Simulation summary

DFT (PBEsol) predicts that Rb2ScAgCl6 (P4/mmm) (+2% uniaxial strain along [110]) (remark: doubtful) has an electron effective mass m* of 3.61 m₀.
DFT (PBE) predicts that a two-dimensional structure of ordered WS0.5Se1.5 (remark: doubtful) has an electron effective mass m* of 0.47 m₀.